Simulation summary

formula  theory  remark  minimum activation energy for surface diffusion by hopping [eV]  exchange diffusion barrier with a surface atom [eV]
a single Si adatom on Cu(100)  r2SCAN+rVV10  this method missed its lab check on barriers  0.956  0.657